Calculated properties

According to HISS, a Si dangling bond (backed by three O) with As in place of the Si near the interface of SiO2 on Si0.5Ge0.5(001) strained to Si (d_int = 3.2 Å (in a-SiO2, from interface #2)) (remark: one site in one model; shallow levels aren't counted) has a stable charge state q for EF anywhere in the Si0.5Ge0.5 band gap of 0.00 e.